{"formula": "BaSrCuO3 (barium strontium copper oxide)", "sg": "#59", "case": "2:2 superlattice", "xc": "r2SCAN", "mean bond length at the Sr site for 7-fold coordination [Å]": 2.607}
{"formula": "Sr2CaIn2Sb4 (strontium calcium indium antimonide)", "sg": "#12", "xc": "r2SCAN", "mean bond length at the Sr site for 7-fold coordination [Å]": 3.510}